r²SCAN on HSE06 geometries run on bixbyite In2O3, substitutional S impurity at the O site, charge +1, spin 1/2, about C1 symmetry, nucleus: In with 6 O at 2.16 to 2.23 Å, 3.5 Å from the atom with the most spin (remark: this charge is never the stable one; the isotropic part lacks core polarization) finished: isotropic part of the ¹¹⁵In hyperfine interaction = -54.1 MHz, axial component of the ¹¹⁵In hyperfine tensor, (A∥ − a_iso)/2 = -1.43 MHz